| crystal | space group | theory | result |
|---|---|---|---|
| triclinic PdAg3YO4 | P-1, No. 2 | r2SCAN | computed least direct gap 0.39 eV |
| MgMo2O7 | P21/c | HSE06 | computed least direct gap 5.05 eV |
| cubic AcRbTe2 | Fm-3m, No. 225 | HSE06 | computed least direct gap 1.51 eV |
| Si2Se3 | C2/m | r²SCAN+rVV10 | computed least direct gap 2.76 eV |
| monoclinic ReTiO4 | C2/m, No. 12 | HSE06 | computed least direct gap 1.76 eV |
| trigonal Ga4BaO7 | P-31c, No. 163 | r2SCAN | computed least direct gap 3.88 eV |
| SrZr(BO3)2 | P-31c | r2SCAN | computed least direct gap 5.21 eV |
| monoclinic AlGaBN3 | Cc, No. 9 | r2SCAN | computed least direct gap 4.63 eV |
| monoclinic Zr2BeO5 | P2_1/c, No. 14 | HSE06 | computed least direct gap 5.13 eV |
| monoclinic Mo3MgO6 | C2, No. 5 | r²SCAN+U | computed least direct gap 0.46 eV |
| rhombohedral CaBa2C6O6N6 | R-3, No. 148 | HSE06 | computed least direct gap 6.06 eV |
| zircon-type thorium silicate | - | HSE06 | computed least direct gap 7.00 eV |
| BaNiTiO4 | I4/mmm | r²SCAN+U | computed least direct gap 0.77 eV |
| GeTeSe4 | C2/m | r²SCAN+rVV10 | computed least direct gap 0.41 eV |
| monoclinic strontium hexaborate | P2_1, No. 4 | HSE06 | computed least direct gap 9.05 eV; density 3.81 g/cm³; energy above competing phases 75 meV/atom |
| trigonal MgBaO2 | P3_121, No. 152 | HSE06 | computed least direct gap 4.82 eV |